DFT (PBEsol) gives the (001) surface of Ru2Al3 in I4/mmm (14.2 Å film) (remark: doubtful) an electronic DOS in a window of about ±0.2 eV centered on the Fermi energy of 0.205 states/eV per atom. HSE06@PBE predicts that a (11-20) slab of InAlO3 in No. 160 (thickness t = 9.7 Å) has an ionization potential (IP) of 6.92 eV. DFT (PBEsol) predicts that MoSi7C8 in No. 160 has a formation energy from the elements of -0.13 eV per atom. SevenNet-0 (machine-learned potential) predicts that a (100) slab of Al6P3As2Sb in No. 5 (thickness t = 18.0 Å) has a surface formation energy of 0.71 J/m2. DFT (PBE) predicts that a (11-20) slab of ordered Ga0.5Al0.5P in No. 160 (thickness t = 7.7 Å) (remark: doubtful: it includes the strain energy of another functional's geometry) has a surface formation energy of 0.83 J/m2. SevenNet-0 (machine-learned potential) gives Se substituting for S (site 1 of 4) in 8H-ZnS in P63mc (1 in 24) a ΔE_sub of 0.26 eV. revPBE predicts that a (100) slab of ordered NbAs0.5P0.5 in No. 44 (thickness t = 5.1 Å) has an electronic DOS in a window of about ±0.2 eV centered on the Fermi energy of 0.811 states/eV per atom. DFT (PBE) gives As substituting for N in rock-salt ZrN in Fm-3m (1 in 16) (remark: doubtful: it includes the strain energy of another functional's geometry) a ΔE_sub of 4.57 eV. DFT (PBEsol) gives a neutral H_i center in InAl2As3 in No. 156 (54-atom cell, chemical potentials of the pure elements) (remark: doubtful) a formation enthalpy of 1.16 eV. HSE06@PBE gives a (100) slab of BaCdPF in No. 129 (thickness t = 4.3 Å) an EA of 2.58 eV. DFT-LDA gives a (11-20) slab of Mg3SSe2 in No. 156 (thickness t = 4.2 Å) an EA of 3.37 eV. DFT (PBEsol) gives a neutral V_S center (site 1 of 3) in Zn6S3SeTe2 in No. 25 (24-atom cell, chemical potentials of the pure elements) a formation enthalpy of 3.25 eV. DFT (r2SCAN) gives a (010) slab of B27-titanium monoboride (thickness t = 6.1 Å) an electronic DOS in a window of about ±0.2 eV centered on the Fermi energy of 0.585 states/eV per atom. PBEsol+D3 gives a nanosheet of Sb2SSeTe in No. 160 (N = 2 layers) (remark: doubtful) an ionization potential (IP) of 4.82 eV. DFT (r2SCAN) predicts that a (100) slab of AgIn in No. 12 (thickness t = 12.2 Å) has a work function of 4.16 eV. DFT (r2SCAN) gives Ca6Ge2SO in No. 12 a calculated bandgap of 0.93 eV.